According to r2SCAN+rVV10, a freestanding GaN thin film with (10-10) orientation and 6 cation layers derived from the wurtzite structure (P63mc) (unpassivated slab, 2×1 in-plane supercell, 1 Y in place of Ga per 33 Å², dopants in the outermost cation plane) (remark: this method missed its lab check) has an Y segregation energy relative to the slab centre (negative if favourable) of -1.246 eV per Y.